First-principles data

orthorhombic K₂ZnSe₂ in Immm / GGA-PBEsol / highest zone-center phonon frequency of the computed cell: 197.3 cm-1
orthorhombic Ca₃GeO in Imma, at the lattice parameters of Ca₃SiO / r²SCAN / highest zone-center phonon frequency of the computed cell: 392.5 cm-1
tetragonal FePd₃ in P4/mmm / EAM (force field) / highest zone-center phonon frequency of the computed cell: 227.5 cm-1
tetragonal gallium phosphide in P4₂/mnm / r²SCAN / highest zone-center phonon frequency of the computed cell: 398.8 cm-1
RaBe2AsP in Cmcm / HSE06 / highest zone-center phonon frequency of the computed cell: 559.4 cm-1 / enthalpy of mixing ΔH_mix from the I4/mmm end members RaBe₂P₂ and RaBe₂As₂: 1.327 meV per atom
Rb2NbSeBr4Cl in I4mm / PET-MAD-S 1.6 (machine-learned potential) / highest zone-center phonon frequency of the computed cell: 343.7 cm-1 / enthalpy of mixing ΔH_mix from the I4mm end members Rb₂NbSeCl₅ and Rb₂NbSeBr₅: 6.722 meV per atom
In4AsPSb2 in I-4 / r²SCAN / highest zone-center phonon frequency of the computed cell: 299.6 cm-1 / enthalpy of mixing ΔH_mix from the I4̄2d end members In₂AsSb and In₂PSb: 0.746 meV per atom
tetragonal InAlGa₂As₄ in I4̄ / PET-OMat-S (machine-learned potential) / highest zone-center phonon frequency of the computed cell: 325.9 cm-1 / enthalpy of mixing ΔH_mix from the I4̄2m end members InGa₃As₄ and InAl₃As₄: 0.897 meV per atom
Na2MnGeS4 in I-4 / r²SCAN / highest zone-center phonon frequency of the computed cell: 393.4 cm-1 / max. atomic spin moment ms: 4.311 Bohr magnetons
monoclinic InScO₂ in C2/m / MACE-MPA-0 (machine-learned potential) / highest zone-center phonon frequency of the computed cell: 487.7 cm-1
KLi3O2 in Pn-3m / GGA-PBEsol / highest zone-center phonon frequency of the computed cell: 549.1 cm-1
triclinic Se₂I₂BrCl in P1 / rVV10 / highest zone-center phonon frequency of the computed cell: 306.4 cm-1 / enthalpy of mixing ΔH_mix from the P1 end members SeICl and SeIBr: 0.288 meV per atom